r2SCAN meta-GGA gives the Mössbauer signal from 121Sb nuclei in Pd6GeSb2 in P-62m a Sb Mössbauer shift δ (w.r.t. InSb) of 0.66 mm/s, a Mössbauer quadrupole coupling of antimony of -5.56 mm/s, an electric field gradient V_zz at Sb of 12.7 ×10²¹ V/m² and an EFG asymmetry (Sb) of 0.00.